| Crystal | System | Theory | Remark | Result |
|---|---|---|---|---|
| amorphous Si3N4 with 4.3 NH2 and 4.3 NH per nm² | reaction [C2H2N3]* + HfCl4 → Cl* + [C2H2N3]HfCl3 at a full inhibitor layer of 1,2,4-triazole (bound by triazole + NH2* → C2H2N3* + NH3; 3.4 per nm²), 1.16 nm² cell | r²SCAN+rVV10 | one patch of a glass that a learned potential made; the slab has a lower form | length of the reacting Hf–N bond in the transition-state structure 2.44 Å; length of the reacting Cl–Si bond in the transition-state structure 2.29 Å; length of the reacting Hf–Cl bond in the transition-state structure 2.59 Å; length of the reacting N–Si bond in the transition-state structure 2.49 Å |
| clean (100)-oriented TiN surface | reaction [C4H12NSi]* + Hf(NMe2)4 → NMe2* + [C4H12NSi]Hf(NMe2)3* (Hf(NMe2)4 = tetrakis(dimethylamido)hafnium) at a full inhibitor layer of bis(dimethylamino)dimethylsilane (bound by SiMe2(NMe2)2 → SiC4H12N* + C2H6N*; 1.1 per nm²), A = 1.78 nm² per cell | r²SCAN+rVV10 | an unconfirmed saddle; other bonds change too | shorter reacting Hf-N distance at the transition state 2.38 Å; transition-state Hf-N distance of the reacting pairs, longer of the two 2.79 Å; length of the reacting N–Ti bond in the transition-state structure 2.57 Å |